Computed values

r2SCAN gives the (11-20) face of LaZnAsN (P6₃mc, no. 186) (6.0-Å-thick slab) an E_surf of 0.82 J/m2. PBEsol gives BeZnSiGeAs₄ (C2, no. 5) an average volume per atom of 20.6 Å³ per atom.